formula  space group  theory  result  observed
LuNiSi₂  Cmcm, #63  DFT (PBE)  net moment 0.0 μB per atom  -
K₂MnO₃  C2/c, #15  r2SCAN+U  density 3.42 g/cm³  K2MnO3 (phase not stated): density 3.071 g/cm³ (298 K)
lithium indium disulfide  Pna2₁, #33  DFT (PBE)  energy of formation -1.0 eV per atom  -
LiPtZnZr  F-43m, #216  the learned potential PET-MAD, at its own relaxed structure and not DFT's  volume, as a learned potential alone relaxes it 15.68 Å³ per atom; formation energy, as a learned potential alone relaxes it -0.737 eV per atom; energy above rivals, as a learned potential alone relaxes it -22 meV per atom  -
LiNiPrSn  F-43m, #216  DFT (r2SCAN)  density 7.16 g/cm³; energy above competing phases 45 meV/atom  -
AuMo2S4Br  Pmm2  r2SCAN+rVV10  volume 21 Å³ per atom  -
Mn₂O₃Zn  P-3m1, #164  hybrid DFT (HSE06)  volume 10 Å³ per atom  -
Be₃K₂O₃S  P321, #150  r2SCAN+rVV10  net moment 0.0 μB per atom  -